We ran DFT (PBEsol) on IrPdNi2Si4 [Pm] and found that its cell volume per atom is 13.2 Å^3/atom.